1. bare monoclinic HfO2(-111), surface Hf atom (bonded to 6 O, and to Cl of the adsorbate; 1.3 Å below the adsorbate-free surface's top heavy atom; one of 3 alike) beside reacted SiMe2Cl2 (split into C2H6ClSi (on Hf and O) and Cl (on Hf)), coverage 0.76 per nm²: HSE06 ΔSCF on r2SCAN+rVV10 geometries (remark: its lab check passed, but had no case like this; other products may be lower; less sure for a transition metal in a compound) Hf 4f7/2 core-level shift with respect to the substrate line 0.15 eV